Computed values

- Fe₄HfSi₃ in P4/mmm, -3% biaxial strain parallel to (001): PBEsol (remark: without LO-TO splitting) highest optical phonon frequency at Γ 436 cm-1